compound  space group  method  volume [Å³ per atom]
Dy4Ni9Si5  R-3m  DFT-PBE  14.5